Computed values

LiGeBiTe3 (P3m1) / LAK (remark: doubtful: it includes the strain energy of another functional's geometry) / energy of formation -0.26 eV/atom
trigonal Zr6RhSb2 (P31m, no. 157), Sb-site Pb, 1 in 6 / r2SCAN / substitution energy 1.36 eV
tetragonal ordered W0.75Mo0.25 (P4/nmm, no. 129) / PBEsol / volume 15.6 Å³/atom
orthorhombic CsLiCu2Br4 (I222, no. 23), (100) face, 9.8 Å film / MS0 / calculated smallest direct gap 2.837 eV
trigonal tellurium (P3121, no. 152), Cu at a substitutional site, 1 in 27 / r²SCAN+D3(BJ)+SOC (remark: doubtful: it includes the strain energy of another functional's geometry) / substitution energy 1.01 eV
orthorhombic Ta2Ni5 (Ibam, no. 72), (010) face, 10.9 Å film / PET-OMat-S (machine-learned potential) / surface energy 2.32 J/m2
ε-dititanium nitride (P42/mnm, no. 136), N-site O, 1 in 8 / PBEsol / density of states within about 0.4 eV of the Fermi level 0.505 states/eV per atom
Ag2CdSiSeTe3 (Cm), (010) surface, 13.1 Å film / r2SCAN / calculated smallest direct gap 1.101 eV
monoclinic HfZr9Ga6O2 (C2/m, no. 12), middle pair / optPBE-vdW (remark: doubtful: it includes the strain energy of another functional's geometry) / interaction energy of the pair (negative for attraction) 0.012 eV
CrPt6Cu (Fm-3m), neutral Cu vacancy, 32-atom cell / BEEF-vdW / density of states within about 0.4 eV of the Fermi level 1.174 states/eV per atom / spin polarisation near the Fermi level 16.86 % / largest spin moment on one atom 2.881 μB
tetragonal WCo2Ga (P4/mmm, no. 123), neutral antisite Ga on the W sublattice, 32-atom cell, from the pure elements / SOGGA11 (remark: doubtful: it includes the strain energy of another functional's geometry) / defect formation energy 0.06 eV
Cs2NiPdC4N4Br2 (I4/mmm) / HSE06 (remark: doubtful: it includes the strain energy of another functional's geometry) / energy of mixing from CsNiC2N2Br and CsPdC2N2Br in the I4/mmm structure -36.91 meV/atom
orthorhombic Ca2CuZn4Ge3 (C222, no. 21), Ge-site Si (4-fold site), 1 in 9 / HSE06 / substitution energy 0.21 eV
monoclinic Ga3PAs2 (Pm, no. 6), neutral As-site vacancy (site 4 of 4), 24-atom cell / BEEF-vdW / calculated gap between filled and empty levels 0.000 eV
Ti4CoAl3 (Cm), (010) surface, 6.0 Å film / r2SCAN / surface energy 1.88 J/m2
orthorhombic W2MoCo3 (Pmm2, no. 25), neutral antisite Mo on the W sublattice (next to 9 Co, 1 Mo and 2 W), 36-atom cell / HSE12s (remark: doubtful: the cells may be in different spin or electronic states, so their differences needn't come from the stated change) / density of states within about 0.4 eV of the Fermi level 0.583 states/eV per atom